DFT results

r²SCAN gives the recoil ejection of Mo from the surface of 1L MoS₂ with 0.7 O_S substitutions per nm² (Mo kicked along the outward surface normal, bonded by 5 Mo-S and 1 Mo-O bonds, 1.63 Å beneath the topmost atom, 1.40 nm² supercell, T = 0 K) a mean length of its Mo-S bonds to the surface before the kick of 2.41 angstrom, a bond length d_Mo–O to the substrate before the impulse of 2.07 angstrom, a q_Bader of the kicked Mo (before the kick) of 1.25 e, an average Bader charge on the bonded O neighbours prior to recoil of -0.94 e and an average Bader charge on the bonded S neighbours prior to recoil of -0.56 e.